rubidium iridium lead hydride RbIrPbH6 (P3m1) by r2SCAN -> electron effective mass for density of states calculations 2.3 mₑ, conduction band effective density of states N_c at 300 K 8.8e+19 cm⁻³, energy separation between the two lowest conduction bands 2.24 eV, valence-band hole effective mass 3.0 mₑ, m_dh* 9.1 mₑ, VB effective density of states at 300 K 6.8e+20 cm⁻³
Ag2CdIBr3 (P1) by r²SCAN+rVV10 -> electron effective mass for density of states calculations 0.27 mₑ, conduction band effective density of states N_c at 300 K 3.6e+18 cm⁻³, energy separation between the two lowest conduction bands 2.43 eV, valence-band hole effective mass 1.2 mₑ, m_dh* 1.7 mₑ, VB effective density of states at 300 K 5.4e+19 cm⁻³